Simulation summary

TM gives the (101) surface of Z-phase TaCrN (P4/nmm) (11.1 Å film) a work function Φ of 4.65 eV.